Calculated properties

Crystal & Case & Method & Remark & Result \\
\hline
InGaZnO4 (amorphous, low density, 5.53 g/cm³) & O atom (bonded to 3 Ga; to 1 In and 3 Ga without the defect; 3.71 Å from the defect) at an O vacancy holding one H (charge +1; as H on metal; the missing O was bonded to 3 Ga and 1 Zn; nearest metals Ga at 2.1 Å, Zn at 2.2 Å, Ga at 2.4 Å, Ga at 2.5 Å and Ga at 3.1 Å) & DFT (r2SCAN) & such values missed their lab check; a learned potential made the glass; the structure isn't a minimum in HSE06 & ¹⁷O quadrupole coupling C_Q (eQV_zz/h) 4.69 MHz; EFG tensor asymmetry 0.87 \\
amorphous indium gallium zinc oxide with an atomic ratio of In:Ga:Zn = 3:1:1 & O atom (bonded to 4 In; 3.67 Å from the defect) at an O vacancy holding one H (charge +1; as H on metal; the missing O was bonded to 2 In, 1 Ga and 1 Zn; nearest metals Ga at 1.9 Å, In at 2.4 Å, In at 2.5 Å, Zn at 2.6 Å and In at 3.4 Å) & DFT (r2SCAN) & such values missed their lab check; a learned potential made the glass & ¹⁷O quadrupole coupling C_Q (eQV_zz/h) -2.96 MHz; EFG tensor asymmetry 0.37 \\
amorphous indium gallium zinc oxide with an atomic ratio of In:Ga:Zn = 1:3:6 & O atom (bonded to 1 Ga and 2 Zn at 1.81 to 1.97 Å), defect-free, melt-quenched sample 3 & LAK on r2SCAN geometries & such values missed their lab check; a learned potential made the glass & ¹⁷O quadrupole coupling C_Q (eQV_zz/h) 4.95 MHz \\
amorphous indium gallium zinc oxide with an atomic ratio of In:Ga:Zn = 4:2:3 & O atom (bonded to 3 In and 1 Zn; 3.11 Å from the defect) at an O vacancy (charge +2; the missing O was bonded to 2 In, 1 Ga and 1 Zn; nearest metals Ga at 2.0 Å, In at 2.1 Å, In at 2.5 Å, Zn at 2.6 Å and Zn at 3.2 Å) & HSE06 on r2SCAN geometries & such values missed their lab check; a learned potential made the glass & ¹⁷O quadrupole coupling C_Q (eQV_zz/h) -1.78 MHz \\
amorphous Ga-Zn oxide (Ga:Zn = 1:2) & O atom (bonded to 1 Ga and 2 Zn at 1.78 to 1.93 Å), defect-free, quenched sample 2 & r2SCAN with semicore states & such values missed their lab check; a learned potential made the glass & ¹⁷O quadrupole coupling C_Q (eQV_zz/h) 5.13 MHz \\
amorphous In-Zn-O with In:Zn = 1:1 & O atom (bonded to 2 In and 2 Zn; 3.30 Å from the defect) at interstitial H (charge -1; as H on metal; nearest metals In at 1.8 Å, Zn at 2.3 Å, Zn at 2.7 Å, Zn at 2.9 Å and Zn at 3.0 Å) & LAK on r2SCAN geometries & such values missed their lab check; a learned potential made the glass; usually not the lowest form at this charge; includes a lasting rearrangement of the glass & ¹⁷O quadrupole coupling C_Q (eQV_zz/h) -1.22 MHz \\
amorphous indium gallium zinc oxide with an atomic ratio of In:Ga:Zn = 5:1:6 & O atom (bonded to 2 In and 2 Zn; 3.76 Å from the defect) at an O vacancy holding two H (charge +2; as one H on metal and a hydroxyl; the missing O was bonded to 1 In and 3 Zn; nearest metals Zn at 1.8 Å, In at 2.0 Å, Zn at 2.4 Å, Zn at 2.4 Å and In at 3.6 Å) & HSE06 on r2SCAN geometries & such values missed their lab check; a learned potential made the glass; includes a lasting rearrangement of the glass & ¹⁷O quadrupole coupling C_Q (eQV_zz/h) -2.93 MHz \\
amorphous In-Ga-O with In:Ga = 1:1 & O atom (bonded to 3 In and 1 Ga at 1.89 to 2.55 Å), defect-free, melt-quenched sample 4 & LAK on r2SCAN geometries & such values missed their lab check; a learned potential made the glass & ¹⁷O quadrupole coupling C_Q (eQV_zz/h) 3.04 MHz \\
amorphous In-Ga-O with In:Ga = 1:5 & O atom (bonded to 1 In and 2 Ga; 2.14 Å from the defect) at an O vacancy (charge +2; the missing O was bonded to 3 Ga; nearest metals Ga at 2.0 Å, Ga at 2.1 Å, Ga at 2.5 Å, In at 3.0 Å and Ga at 3.3 Å) & HSE06 on r2SCAN geometries & such values missed their lab check; a learned potential made the glass & ¹⁷O quadrupole coupling C_Q (eQV_zz/h) 6.02 MHz \\
am-In2O3 & O atom (bonded to 5 In; to 4 In without the defect; 2.38 Å from the defect) at interstitial H (charge -1; as H on metal; nearest metals In at 1.8 Å, In at 2.0 Å, In at 2.2 Å, In at 3.0 Å and In at 3.4 Å) & HSE06 on r2SCAN geometries & such values missed their lab check; a learned potential made the glass; usually not the lowest form at this charge; includes a lasting rearrangement of the glass & ¹⁷O quadrupole coupling C_Q (eQV_zz/h) -2.35 MHz \\
amorphous In-Ga-O with In:Ga = 3:1 & O atom (bonded to 4 In; 3.44 Å from the defect) at an O vacancy (charge 0; the missing O was bonded to 3 In; nearest metals In at 1.8 Å, In at 2.2 Å, In at 2.3 Å, In at 2.8 Å and Ga at 3.8 Å) & LAK on r2SCAN geometries & such values missed their lab check; a learned potential made the glass & ¹⁷O quadrupole coupling C_Q (eQV_zz/h) 3.17 MHz \\
amorphous In-Ga-Zn oxide (In:Ga:Zn = 1:1:4) & O atom (bonded to 1 Ga and 3 Zn; 3.97 Å from the defect) at an O vacancy holding one H (charge +1; as H on metal; the missing O was bonded to 4 Zn; nearest metals Zn at 1.9 Å, Zn at 2.1 Å, Zn at 2.4 Å, Zn at 2.8 Å and Zn at 2.9 Å) & LAK on r2SCAN geometries & such values missed their lab check; a learned potential made the glass & ¹⁷O quadrupole coupling C_Q (eQV_zz/h) -1.26 MHz \\
amorphous indium gallium zinc oxide with an atomic ratio of In:Ga:Zn = 3:1:2 & O atom (bonded to 1 In and 2 Zn; 3.61 Å from the defect) at interstitial H (charge -1; as a hydroxyl; nearest metals Zn at 2.4 Å, Zn at 2.4 Å, Zn at 2.5 Å, In at 2.8 Å and In at 2.9 Å) & DFT (r2SCAN) & such values missed their lab check; a learned potential made the glass; metals trap two of the electrons, and in HSE06 such forms are almost never as stable as charge +1 & ¹⁷O quadrupole coupling C_Q (eQV_zz/h) 2.70 MHz; EFG tensor asymmetry 0.39 \\
amorphous indium gallium zinc oxide with an atomic ratio of In:Ga:Zn = 2:1:3 & O atom (bonded to 2 In and 1 Ga; 3.10 Å from the defect) at an O vacancy (charge 0; the missing O was bonded to 2 In, 1 Ga and 1 Zn; nearest metals In at 1.9 Å, In at 2.2 Å, Ga at 2.4 Å, Zn at 3.0 Å and Zn at 3.4 Å) & HSE06 on r2SCAN geometries & such values missed their lab check; a learned potential made the glass; includes a lasting rearrangement of the glass & ¹⁷O quadrupole coupling C_Q (eQV_zz/h) 5.02 MHz \\
amorphous indium gallium zinc oxide with an atomic ratio of In:Ga:Zn = 2:1:2 & O atom (bonded to 2 In and 1 Zn at 2.02 to 2.14 Å), defect-free, melt-quenched sample 2 & LAK on r2SCAN geometries & such values missed their lab check; a learned potential made the glass & ¹⁷O quadrupole coupling C_Q (eQV_zz/h) 5.16 MHz \\
amorphous indium gallium zinc oxide with an atomic ratio of In:Ga:Zn = 10:1:1 & O atom (bonded to 3 In; 3.28 Å from the defect) at an O vacancy (charge 0; the missing O was bonded to 2 In and 1 Zn; nearest metals In at 1.7 Å, In at 1.9 Å, Zn at 2.1 Å, In at 3.4 Å and In at 3.5 Å) & DFT (r2SCAN) & such values missed their lab check; a learned potential made the glass; it may ionize in a larger cell & ¹⁷O quadrupole coupling C_Q (eQV_zz/h) 3.97 MHz; EFG tensor asymmetry 0.63 \\